| formula | symmetry | system | method | result |
|---|---|---|---|---|
| rhombohedral CuAu4 | R-3m, rhombohedral | neutral vacancy on the copper sublattice, μ_Cu at the Cu-rich limit | r²SCAN | formation enthalpy 0.6 eV |
| orthorhombic Fe2Co5Ga | Pbam, orthorhombic | - | r²SCAN | enthalpy of formation -0.1 eV per atom |
| monoclinic Y2RhGa3 | Cm, monoclinic | - | r2SCAN+rVV10 | total magnetic moment per atom 0.0 μ_B/atom |
| orthorhombic BaCdO2 | Pnma, orthorhombic | - | HSE | minimum direct CB1–CB2 splitting near the CBM (HSE06, up to 5 eV) 1.46 eV |